compound; space group; case; method; remark; result; measured
TaWV2S8; Pmm2; spins alternating (010) planes; r²SCAN+D3(BJ); -; "N(E) within ~0.4 eV of EF 0.280 states/eV per atom; spin polarization around the Fermi energy -5.46 %; maximum local spin moment 1.319 μ_B; relative energy vs. FM start 4.39 meV per V atom"; -
bcc Hf; -; -; CHGNet 0.3.0 (machine-learned potential); doubtful: the cell is unstable against strain in DFT; bulk modulus B0 110 GPa; Hf (P63/mmc): bulk modulus = 108.5 GPa (polycrystal average from elastic constants)
ordered MgSn0.5Ge0.5O2; Cm, no. 8; -; PBEsol+D3(BJ); -; calculated Eg (direct) 2.131 eV; -
TiHf2TaSi4; Pmmm, no. 47; -; r²SCAN+rVV10; -; N(E) within ~0.2 eV of EF 0.487 states/eV per atom; -
Pd3In; Pm-3m, no. 221; -; DFT (LDA); -; bulk modulus B0 191 GPa; -
BaZrN2; R-3m, no. 166; +1.6% biaxial strain in the (10-10) plane, other dimensions held; DFT-PBEsol; -; "average Fermi velocity 2.995 10⁵ m/s; energy relative to the unstrained structure 8.471 meV per atom; average in-plane normal stress (+ tensile, − compressive) 5.682 GPa"; -
α-TiCr2; -; +2.4% uniaxial strain along [111], other dimensions held; DFT (r2SCAN); doubtful: the k-mesh, or the interpolation on it, may be too coarse; N(E) within ~0.2 eV of EF 0.507 states/eV per atom; -
ordered TaPtS3Te0.5Se0.5; Cm, no. 8; -; mTASK; -; N(E) within ~0.4 eV of EF 0.292 states/eV per atom; -
ordered Cd0.875Zn0.125Se0.125Te0.875; R3m, no. 160; -; DFT-PBEsol; -; E_f -0.38 eV per atom; -
Mg2Zr3O8; C2/m, no. 12; -; DFT (r2SCAN); doubtful; hole effective mass mh* harmonically averaged over directions 1.820 m_e; -
CeAg3Sb2; P-3m1, no. 164; -; B3LYP; -; magnetization M 0.17 Bohr magnetons per atom; -
CaMgPH; R-3m, no. 166; -1% biaxial strain in the (0001) plane; DD-PBE0; -; calculated E_gap 2.07 eV; -